r2SCAN predicts that rhombohedral cadmium mercury sulfide Cd2Hg3S5 (R3m) (uniaxially strained by +1.2% along [1-100]) has a calculated band gap of 0.3 eV.

LAK gives trigonal Al2 Ga2 N1 P3 (P3m1) a calculated band gap of 0.8 eV.

r²SCAN+D3(BJ) gives triclinic C12H12N2Te2 (P-1) (uniaxially strained by +2.4% along [001]) a calculated band gap of 1.5 eV.

rSCAN gives trigonal In4 N1 P2 Sb1 (P3m1) (ordered P3m1 structure with 40% unlike-atom pairs) a calculated band gap of 0.0 eV.